HSE gives a gallium–nitrogen divacancy in wurtzite GaN (P6₃mc, No. 186) (charge +1, spin 1/2, about C1 symmetry, nucleus: Ga with 4 N at 1.93 to 1.95 Å, 1.93 Å from the atom with the most spin) (remark: the isotropic part lacks core polarization) an A_iso(⁶⁹Ga) of -99.2 MHz and a b(⁶⁹Ga) (axial hf term, A∥ = a + 2b) of 3.95 MHz.